Calculated properties

amorphous InGaZnO_x (In/Ga/Zn molar ratio 2/1/2), In atom (with a share of the trapped electrons; neighbours O at 2.23, 2.25, 2.25, 2.27 and 2.35 Å; nearest metal Zn at 2.96 Å; 1.68 Å from the defect) at an O vacancy (charge 0; the missing O was bonded to 2 In and 1 Zn; nearest metals In at 1.7 Å, In at 1.9 Å, Zn at 2.0 Å, Zn at 2.9 Å and Ga at 3.6 Å) by r2SCAN ΔSCF (remark: not checked against measurements; a learned potential made the glass) -> core-level In 3d binding-energy shift (relative to its element's mean in the defect-free film) -0.50 eV
amorphous InGaZnO_x (In/Ga/Zn molar ratio 3/2/1), In atom (with a share of the trapped electrons; neighbours O at 2.10, 2.20 and 2.21 Å; nearest metal Ga at 2.74 Å; 2.1 Å from the defect) at an O vacancy holding one H (charge -1; as H on metal; the missing O was bonded to 2 In and 2 Ga; nearest metals Ga at 1.6 Å, In at 2.1 Å, Ga at 2.2 Å, In at 2.8 Å and Zn at 3.4 Å) by r2SCAN ΔSCF (remark: not checked against measurements; a learned potential made the glass; it may ionize in a larger cell; metals trap two of the electrons, and in HSE06 such forms are almost never as stable as charge +1; without the cell's charged background, about 0.2 eV higher per unit of positive charge) -> core-level In 3d binding-energy shift (relative to its element's mean in the defect-free film) -0.35 eV
amorphous InGaZnO_x (In/Ga/Zn molar ratio 1/3/2), In atom (with a share of the trapped electrons; neighbours O at 2.17, 2.24, 2.31, 2.40 and 2.61 Å; nearest metal Zn at 2.62 Å; 2.95 Å from the defect) at interstitial H (charge -1; as a hydroxyl; nearest metals Zn at 2.4 Å, Ga at 2.4 Å, In at 2.7 Å, Zn at 2.8 Å and Zn at 2.8 Å) by r2SCAN ΔSCF (remark: not checked against measurements; a learned potential made the glass; metals trap two of the electrons, and in HSE06 such forms are almost never as stable as charge +1; without the cell's charged background, about 0.2 eV higher per unit of positive charge) -> core-level In 3d binding-energy shift (relative to its element's mean in the defect-free film) -0.58 eV
amorphous InGaZnO4 (cooled at 270 K/ps), In atom (with a share of the trapped electrons; neighbours O at 2.11, 2.11 and 2.19 Å; nearest metal Ga at 2.62 Å; 1.33 Å from the defect) at an O vacancy with one H 2.7 Å away (charge -1; as H on metal; the missing O was bonded to 1 In, 1 Ga and 1 Zn; the metals nearest to the vacant site are In at 1.3 Å, Ga at 1.6 Å, Zn at 2.7 Å, In at 3.1 Å and Ga at 3.4 Å) by r2SCAN ΔSCF (remark: not checked against measurements; a learned potential made the glass; metals trap two of the electrons, and in HSE06 such forms are almost never as stable as charge +1; without the cell's charged background, about 0.2 eV higher per unit of positive charge) -> core-level In 3d binding-energy shift (relative to its element's mean in the defect-free film) -0.02 eV
amorphous oxide of In and Ga in the atomic ratio 3:1, In atom (with a share of the trapped electrons; neighbours O at 2.14, 2.16, 2.33 and 2.48 Å; nearest metal In at 2.90 Å; 4.56 Å from the defect) at interstitial H (charge -1; as a hydroxyl; nearest metals Ga at 2.4 Å, In at 2.4 Å, In at 2.5 Å, In at 2.7 Å and In at 3.5 Å) by LAK ΔSCF on r2SCAN geometries (remark: not checked against measurements; a learned potential made the glass; metals trap two of the electrons, and in HSE06 such forms are almost never as stable as charge +1; includes a lasting rearrangement of the glass; without the cell's charged background, about 0.2 eV higher per unit of positive charge) -> core-level In 3d binding-energy shift (relative to its element's mean in the defect-free film) -0.12 eV
amorphous InGaZnO_x (In/Ga/Zn molar ratio 5/1/3), In atom (with a share of the trapped electrons; neighbours O at 2.14, 2.23, 2.23 and 2.32 Å; nearest metal In at 2.97 Å; 1.98 Å from the defect) at an O vacancy holding one H (charge -1; as H on metal; the missing O was bonded to 3 In and 1 Zn; nearest metals In at 1.6 Å, In at 2.0 Å, Zn at 2.1 Å, In at 2.7 Å and In at 3.4 Å) by r2SCAN ΔSCF (remark: not checked against measurements; a learned potential made the glass; it may ionize in a larger cell; metals trap two of the electrons, and in HSE06 such forms are almost never as stable as charge +1; without the cell's charged background, about 0.2 eV higher per unit of positive charge) -> core-level In 3d binding-energy shift (relative to its element's mean in the defect-free film) -0.08 eV
zinc-blende indium(III) phosphide (space group F-43m), Ru_In, charge +1, atom: In with 4 P at 2.55 to 2.63 Å, 4.1 Å from the defect by HSE06 ΔSCF on r2SCAN geometries (remark: such values missed their lab check, which had only other elements; one k-point can split like atoms by about 0.3 eV) -> core-level In 3d binding-energy shift (relative to the perfect crystal) 0.20 eV
amorphous InGaZnO_x (In/Ga/Zn molar ratio 3/1/1), In atom (with a share of the trapped electrons; neighbours O at 2.15, 2.15, 2.21, 2.26 and 2.29 Å; nearest metal Ga at 3.02 Å; 2.08 Å from the defect) at an O vacancy (charge 0; the missing O was bonded to 4 In; nearest metals In at 1.8 Å, In at 2.1 Å, In at 2.4 Å, In at 2.6 Å and In at 3.8 Å) by LAK ΔSCF on r2SCAN geometries (remark: not checked against measurements; a learned potential made the glass) -> core-level In 3d binding-energy shift (relative to its element's mean in the defect-free film) -0.08 eV
amorphous In-Zn oxide (In:Zn = 5:1), In atom (neighbours O at 2.02, 2.08, 2.13, 2.14 and 2.27 Å; nearest metal Zn at 3.02 Å; 1.92 Å from the defect) at an O vacancy (charge +2; the missing O was bonded to 3 In; nearest metals In at 1.9 Å, In at 2.1 Å, In at 3.0 Å, In at 3.6 Å and In at 3.7 Å) by r2SCAN ΔSCF (remark: not checked against measurements; a learned potential made the glass; includes a lasting rearrangement of the glass; without the cell's charged background, about 0.2 eV higher per unit of positive charge) -> core-level In 3d binding-energy shift (relative to its element's mean in the defect-free film) -0.13 eV
amorphous InGaZnO_x (In/Ga/Zn molar ratio 1/4/1), In atom (neighbours O at 2.10, 2.12, 2.13, 2.15, 2.18 and 2.47 Å; nearest metal Ga at 3.04 Å), non-defective cell, melt-quench realization 8 by r2SCAN ΔSCF (remark: not checked against measurements; a learned potential made the glass) -> core-level In 3d binding-energy shift (relative to its element's mean in the defect-free film) -0.23 eV
amorphous oxide of In and Ga in the atomic ratio 1:5, In atom (with a share of the trapped electrons; neighbours O at 2.13, 2.20, 2.29 and 2.32 Å; nearest metal Ga at 2.86 Å; 1.69 Å from the defect) at an O vacancy (charge 0; the missing O was bonded to 1 In and 2 Ga; nearest metals Ga at 1.4 Å, In at 1.7 Å, Ga at 2.6 Å, Ga at 3.5 Å and Ga at 3.5 Å) by LAK ΔSCF on r2SCAN geometries (remark: not checked against measurements; a learned potential made the glass; includes a lasting rearrangement of the glass) -> core-level In 3d binding-energy shift (relative to its element's mean in the defect-free film) -0.66 eV
amorphous In2O3, nearest metal to an H on metal at an O vacancy holding two H (charge 0) by r2SCAN ΔSCF (remark: not checked against measurements; a learned potential made the glass; some sites aren't minima in HSE06; some sites include a lasting rearrangement of the glass) -> core-level In 3d binding-energy shift (relative to its element's mean in the defect-free film, mean over 14 sites where that is In) 0.15 eV, core-level In 3d binding-energy shift (relative to its element's mean in the defect-free film, lowest of 14 sites where that is In) -0.30 eV, core-level In 3d binding-energy shift (relative to its element's mean in the defect-free film, highest of 14 sites where that is In) 0.55 eV, scatter (1σ) of the core-level In 3d binding-energy shift (over 14 sites where that is In) 0.24 eV, core-level In 3d binding-energy shift (relative to its element's mean in the defect-free film, mean over the 4 sites where it's bonded to 4 O and 1 H) 0.27 eV, core-level In 3d binding-energy shift (relative to its element's mean in the defect-free film, mean over the 6 sites where it's bonded to 5 O and 1 H) 0.00 eV